Computed values

- LiBaAs (P-6m2): DD-r2SCANH with spin-orbit coupling difference between the lowest direct and fundamental band gaps (E_dir − E_g) in DD-r2SCANH 0.00 eV
- KGdAg₄ (F4̄3m, cubic): a learned potential, on a structure that the potential relaxed and DFT didn't MLIP-relaxed volume (no DFT relaxation) 22.00 A^3/atom, formation energy from a machine-learning potential on its own relaxed structure without DFT relaxation 0.096 eV atom⁻¹, ΔE_MLIP vs. competing phases (MLIP-relaxed, not DFT-relaxed) 231 meV/atom